compound & case & theory & remark & smallest bonded Al–O distance [Å] & max. Al-O bond distance [Å] & distance from surface Al to the bonded O atom of the adsorbate [Å] \\
\hline
amorphous Al$_{2}$O$_{3}$ with a surface OH density of 7.2 nm⁻² & surface Al atom (bonded to 4 O, and to O of the adsorbate; 2.4 Å below the adsorbate-free surface's top heavy atom) beside reacted CO2 (turned into CHO3 (with OH from the slab, on Al)), coverage 0.90 × 10¹⁴ cm⁻² & r2SCAN+rVV10 & one small patch, and a learned potential made the glass; the surface is metastable, as it has a lower form; other products may be lower & 1.85 & 1.93 & 1.89 \\